Simulation summary

[MACE-MPA-0 (machine-learned potential)] La2RuSe (R-3m): elastic stiffness c44 = 12.20 GPa, Poisson's ratio from the Hill-averaged bulk and shear moduli = 0.391, v_L (polycrystal) = 3.436 km/s, transverse sound velocity v_t of the polycrystalline aggregate = 1.454 km/s, elastic-constant Debye temperature T_D = 162.1 K
[PET-OMat-S (machine-learned potential)] CuIr (I41/amd): elastic stiffness c44 = 123.6 GPa, Poisson's ratio from the Hill-averaged bulk and shear moduli = 0.338, v_L (polycrystal) = 4.652 km/s, transverse sound velocity v_t of the polycrystalline aggregate = 2.300 km/s, elastic-constant Debye temperature T_D = 324.5 K
[MACE-MPA-0 (machine-learned potential)] BaSrBr2 (R-3m) (remark: doubtful: it relaxed to a cell whose proportions differ from the given one's by over 8%): elastic stiffness c44 = 1.05 GPa, Poisson's ratio from the Hill-averaged bulk and shear moduli = 0.385, v_L (polycrystal) = 1.996 km/s, transverse sound velocity v_t of the polycrystalline aggregate = 0.864 km/s, elastic-constant Debye temperature T_D = 78.90 K
[PET-OMat-S (machine-learned potential)] Cd5Mg3S5Te3 (P3m1): elastic stiffness c44 = 11.97 GPa, Poisson's ratio from the Hill-averaged bulk and shear moduli = 0.357, v_L (polycrystal) = 3.827 km/s, transverse sound velocity v_t of the polycrystalline aggregate = 1.805 km/s, elastic-constant Debye temperature T_D = 197.6 K
[PET-MAD-S 1.6 (machine-learned potential)] Ti2W3NbC3 (P3m1): elastic stiffness c44 = 64.02 GPa, Poisson's ratio from the Hill-averaged bulk and shear moduli = 0.323, v_L (polycrystal) = 5.638 km/s, transverse sound velocity v_t of the polycrystalline aggregate = 2.880 km/s, elastic-constant Debye temperature T_D = 411.7 K
[PET-OMAD-S (machine-learned potential)] RuRh3Al4 (P4/mmm): elastic stiffness c44 = 112.5 GPa, Poisson's ratio from the Hill-averaged bulk and shear moduli = 0.265, v_L (polycrystal) = 6.409 km/s, transverse sound velocity v_t of the polycrystalline aggregate = 3.624 km/s, elastic-constant Debye temperature T_D = 509.1 K
[PET-OMat-S (machine-learned potential)] IrRuSrSi2 (I-4m2): elastic stiffness c44 = 72.08 GPa, Poisson's ratio from the Hill-averaged bulk and shear moduli = 0.189, v_L (polycrystal) = 4.899 km/s, transverse sound velocity v_t of the polycrystalline aggregate = 3.033 km/s, elastic-constant Debye temperature T_D = 378.3 K
[PET-OMat-S+D3(BJ) (machine-learned potential)] Al6InN7 (R3m): elastic stiffness c44 = 99.96 GPa, Poisson's ratio from the Hill-averaged bulk and shear moduli = 0.246, hardness (Vickers, empirical estimate) = 17.09 GPa, v_L (polycrystal) = 9.173 km/s, transverse sound velocity v_t of the polycrystalline aggregate = 5.322 km/s, elastic-constant Debye temperature T_D = 787.7 K
[PET-OMat-S (machine-learned potential)] SnCdSr (P63mc): elastic stiffness c44 = 32.84 GPa, Poisson's ratio from the Hill-averaged bulk and shear moduli = 0.223, v_L (polycrystal) = 3.456 km/s, transverse sound velocity v_t of the polycrystalline aggregate = 2.063 km/s, elastic-constant Debye temperature T_D = 219.3 K
[PET-OMAD-S (machine-learned potential)] Ta2SrO6 (P-31m): elastic stiffness c44 = 36.13 GPa, Poisson's ratio from the Hill-averaged bulk and shear moduli = 0.310, v_L (polycrystal) = 4.690 km/s, transverse sound velocity v_t of the polycrystalline aggregate = 2.461 km/s, elastic-constant Debye temperature T_D = 337.8 K
[PET-OMat-S (machine-learned potential)] In5NiTi (P4/mmm): elastic stiffness c44 = 17.91 GPa, Poisson's ratio from the Hill-averaged bulk and shear moduli = 0.359, v_L (polycrystal) = 3.582 km/s, transverse sound velocity v_t of the polycrystalline aggregate = 1.682 km/s, elastic-constant Debye temperature T_D = 204.2 K
[PET-OMat-S (machine-learned potential)] Pb2AlDyMg (P3m1): elastic stiffness c44 = 19.57 GPa, Poisson's ratio from the Hill-averaged bulk and shear moduli = 0.314, v_L (polycrystal) = 3.142 km/s, transverse sound velocity v_t of the polycrystalline aggregate = 1.637 km/s, elastic-constant Debye temperature T_D = 180.2 K
[PET-MAD-S 1.6 (machine-learned potential)] Ti3MoAl2 (P-3m1): elastic stiffness c44 = 58.32 GPa, Poisson's ratio from the Hill-averaged bulk and shear moduli = 0.294, v_L (polycrystal) = 6.482 km/s, transverse sound velocity v_t of the polycrystalline aggregate = 3.504 km/s, elastic-constant Debye temperature T_D = 462.8 K
[DFT-PBEsol] CdInSbSe (R3m): elastic stiffness c44 = 15.50 GPa, Poisson's ratio from the Hill-averaged bulk and shear moduli = 0.325, v_L (polycrystal) = 3.504 km/s, transverse sound velocity v_t of the polycrystalline aggregate = 1.783 km/s, elastic-constant Debye temperature T_D = 188.3 K
[PET-OMAD-S (machine-learned potential)] CdZn7S7Se (P3m1): elastic stiffness c44 = 25.92 GPa, Poisson's ratio from the Hill-averaged bulk and shear moduli = 0.314, v_L (polycrystal) = 4.985 km/s, transverse sound velocity v_t of the polycrystalline aggregate = 2.598 km/s, elastic-constant Debye temperature T_D = 317.8 K
[MACE-MPA-0 (machine-learned potential)] Ga2YGe2 (P-3m1): elastic stiffness c44 = 32.29 GPa, Poisson's ratio from the Hill-averaged bulk and shear moduli = 0.335, v_L (polycrystal) = 3.909 km/s, transverse sound velocity v_t of the polycrystalline aggregate = 1.947 km/s, elastic-constant Debye temperature T_D = 234.2 K
[PET-OMat-S (machine-learned potential)] K2LiSb (R3m): elastic stiffness c44 = 7.69 GPa, Poisson's ratio from the Hill-averaged bulk and shear moduli = 0.187, v_L (polycrystal) = 2.921 km/s, transverse sound velocity v_t of the polycrystalline aggregate = 1.813 km/s, elastic-constant Debye temperature T_D = 181.1 K
[PET-OMat-S (machine-learned potential)] AgRbH3 (I4/mmm): elastic stiffness c44 = 13.30 GPa, Poisson's ratio from the Hill-averaged bulk and shear moduli = 0.195, v_L (polycrystal) = 2.506 km/s, transverse sound velocity v_t of the polycrystalline aggregate = 1.542 km/s, elastic-constant Debye temperature T_D = 199.6 K
[SevenNet-l3i5 (machine-learned potential)] AlCo2Ge2 (P-3m1): elastic stiffness c44 = 30.54 GPa, Poisson's ratio from the Hill-averaged bulk and shear moduli = 0.342, v_L (polycrystal) = 5.133 km/s, transverse sound velocity v_t of the polycrystalline aggregate = 2.516 km/s, elastic-constant Debye temperature T_D = 350.8 K
[PET-OMat-S+D3(BJ) (machine-learned potential)] Ca4AsBiO (I4mm): elastic stiffness c44 = 34.12 GPa, Poisson's ratio from the Hill-averaged bulk and shear moduli = 0.198, v_L (polycrystal) = 4.762 km/s, transverse sound velocity v_t of the polycrystalline aggregate = 2.923 km/s, elastic-constant Debye temperature T_D = 331.9 K
[MACE-MPA-0 (machine-learned potential)] SrBaS2O8 (P-3m1): elastic stiffness c44 = 26.75 GPa, Poisson's ratio from the Hill-averaged bulk and shear moduli = 0.318, v_L (polycrystal) = 4.817 km/s, transverse sound velocity v_t of the polycrystalline aggregate = 2.486 km/s, elastic-constant Debye temperature T_D = 318.1 K
[PET-MAD-S 1.6 (machine-learned potential)] Na2Cs4PAs (P-6m2): elastic stiffness c44 = 11.15 GPa, Poisson's ratio from the Hill-averaged bulk and shear moduli = 0.237, v_L (polycrystal) = 2.481 km/s, transverse sound velocity v_t of the polycrystalline aggregate = 1.456 km/s, elastic-constant Debye temperature T_D = 140.8 K
[DFT-PBEsol] InSc7N8 (P4/mmm): elastic stiffness c44 = 155.4 GPa, Poisson's ratio from the Hill-averaged bulk and shear moduli = 0.206, v_L (polycrystal) = 9.088 km/s, transverse sound velocity v_t of the polycrystalline aggregate = 5.529 km/s, elastic-constant Debye temperature T_D = 809.5 K
[PET-MAD-S 1.6 (machine-learned potential)] Zr2Pt2GeSn (R3m): elastic stiffness c44 = 48.68 GPa, Poisson's ratio from the Hill-averaged bulk and shear moduli = 0.325, v_L (polycrystal) = 4.471 km/s, transverse sound velocity v_t of the polycrystalline aggregate = 2.275 km/s, elastic-constant Debye temperature T_D = 276.7 K